Calculated properties

Ruddlesden–Popper Cl2Co2O5Sr3 was studied in revTPSS, where its density of states within about 0.4 eV of the Fermi energy equals 0.503 states/eV per atom, its spin polarisation in the vicinity of the Fermi level equals -56.43 % and its maximum spin magnetic moment on a single atom equals 1.558 μ_B.